TaVSe5 [I4mm], at a pressure of 1.5 GPa | GGA-PBEsol | a 6.571 Å | c lattice constant 11.37 Å | ρ 4.241 g/cm3 | average nearest-neighbor distance ⟨d_NN⟩ 2.312 Å | shortest bond length from Se to its first coordination sphere 2.253 Å | longest Se–X distance (X = first-shell neighbor) 2.439 Å
Zr2TiSnS8 [C2/m], +0.8% isotropic strain within the (100) plane | GGA-PBE | a 12.39 Å | b 7.463 Å | c lattice constant 7.344 Å | ρ 3.557 g/cm3 | average nearest-neighbor distance ⟨d_NN⟩ 2.517 Å | shortest bond length from Ti to its first coordination sphere 2.464 Å